DFT results

Compound	Case	Theory	Remark	Al–O bond length [Å]	Al–C bond length [Å]	Distance from Al to the nearest surface N atom [Å]	Maximum bond length r_max(Al–N_surf) [Å]	Height above the topmost non-hydrogen atom of the adsorbate-free surface [Å]
α-cristobalite SiO2(101) with a surface NH2 density of 4.9 nm⁻²	Al atom (in C4H10AlO; bonded to O and C, and to 2 N of the surface) of the adsorbed product of the step N-H* + AlMe2(OiPr) → N-AlMe(OiPr)* + CH4, surface coverage 0.61 nm⁻²	r2SCAN+rVV10	one of several forms of this termination; the surface is metastable, as it has a lower form; the product may have lower forms	1.74	1.96	1.83	2.05	0.8